First-principles data

* NbW2Si6 (#21): DFT-PBE density of states within about 0.2 eV of the Fermi energy 0.239 states/eV per atom
* SrCo2ZrO6 (#123): WC (remark: doubtful) density of states within about 0.2 eV of the Fermi energy 0.396 states/eV per atom
* CoNi2Si6 (#139): DFT-r2SCAN density of states within about 0.2 eV of the Fermi energy 0.144 states/eV per atom
* indium monoselenide (#216): vdW-DF-cx density of states within about 0.2 eV of the Fermi energy 0.545 states/eV per atom, average vF 5.174 10⁵ m/s, E − E(R3m) 254.0 meV per atom
* Sn2Si2CGe3 (#6): PBE+D3 density of states within about 0.2 eV of the Fermi energy 0.039 states/eV per atom
* MnNBr (#187), at the lattice parameters of ReNBr: DFT (LDA) density of states within about 0.2 eV of the Fermi energy 0.653 states/eV per atom, spin polarization P close to the Fermi level 56.34 %, maximum atom-resolved spin moment 2.707 μB
* Mn6InGaC2 (#123), (001)-plane biaxial strain: +3%, cell clamped out of plane: TPSS density of states within about 0.2 eV of the Fermi energy 0.756 states/eV per atom, spin polarization P close to the Fermi level -26.23 %, maximum atom-resolved spin moment 2.896 μB
* Al2NiAg (#160): DFT-PBEsol density of states within about 0.2 eV of the Fermi energy 0.455 states/eV per atom, average vF 5.561 10⁵ m/s, direction-averaged Drude plasma frequency 6.127 eV, ab-plane unscreened plasma frequency 5.943 eV, c-axis Drude plasma frequency 6.479 eV, ⟨ρλ⟩ (orientational average) 10.15 10⁻¹⁶ Ω m²
* NbVCSi (P4/mmm), on the lattice of NbTaCSi: DFT-PBE density of states within about 0.2 eV of the Fermi energy 0.727 states/eV per atom, average vF 3.998 10⁵ m/s
* PtFe2 (#164): DFT-PBE density of states within about 0.2 eV of the Fermi energy 1.014 states/eV per atom, average vF 3.092 10⁵ m/s, spin polarization P close to the Fermi level -64.95 %, maximum atom-resolved spin moment 2.794 μB
* B2 ZrRu (#221): DFT-PBE density of states within about 0.2 eV of the Fermi energy 0.309 states/eV per atom, average vF 5.956 10⁵ m/s, direction-averaged Drude plasma frequency 4.707 eV, ⟨ρλ⟩ (orientational average) 17.11 10⁻¹⁶ Ω m²
* Co3Pb2 (#166): MS2 density of states within about 0.2 eV of the Fermi energy 0.430 states/eV per atom, spin polarization P close to the Fermi level 3.15 %, maximum atom-resolved spin moment 1.546 μB